DFT results

Zr₂AlSi₂ (100) (space group No. 71), 3.9 Å film; r2SCAN; vacuum work function 4.45 eV
LaZnAsN (112̄0) (space group No. 186), 10.0 Å film; LDA; vacuum work function 4.24 eV
Pt₄NiAg (101) (space group No. 123), 8.0 Å film; HISS; vacuum work function 4.91 eV
Ag₂CuSnTe₄ (100) (space group No. 121), 15.3 Å film; HSE06; vacuum work function 5.04 eV
Ni8Ga2Sb (space group C2/m), (001) surface, 10.9 Å film; PBEsol; vacuum work function 4.64 eV
B19′ TiPd (010), 11.3 Å film; r2SCAN; vacuum work function 4.17 eV
BaCu₄P₂ (110) (space group No. 12), 3.8 Å film; HSE06; vacuum work function 3.87 eV
MgRhCuSn (space group F-43m), (110) surface, 6.7 Å film; r2SCAN+SOC; vacuum work function 4.34 eV